Computed values

When TiNbCr in Imma is calculated with DFT-r2SCAN, the d ln M/d ln V is 4.02 and the hydrostatic bulk modulus is 116 GPa.
We ran DFT-r2SCAN on Fe6B2P in Immm, #71 and found that its orbital-resolved DOS at EF for Fe 3d (eV⁻¹ per Fe atom) is 0.63, its orbital-resolved DOS at EF for B 2p (eV⁻¹ per B atom) is 0.17 and its orbital-resolved DOS at EF for P 3p (eV⁻¹ per P atom) is 0.23.
We ran r²SCAN+rVV10 on C15H20O3 in Cc, #9 and found that its formation energy is -0.2 eV atom⁻¹.
We ran DFT-r2SCAN on YTa6C3S6 in C2/m, #12 and found that its real part of the relative permittivity at 633 nm is 5.5 and its imaginary part of the dielectric constant at a wavelength of 633 nm is 6.6.